Crystal, Space group, System, Functional, Remark, Result
VAg3Te4, P-43m, -, TM, -, volume 30.5 Å³ per atom
Ga4NAs3, Amm2, -, GFN1-xTB (tight binding), -, volume 21.1 Å³ per atom
Sc4Ga5Si3, Cm, -, r2SCAN, doubtful: the cell and its end members may not have kept one structure, energy of mixing from ScSi2 and ScGa2 in the Cmcm structure 40.10 meV/atom
PbSi2CGe2, P3m1, "(11-20) biaxial strain, ε = +2%", HISS, -, volume 20.5 Å³ per atom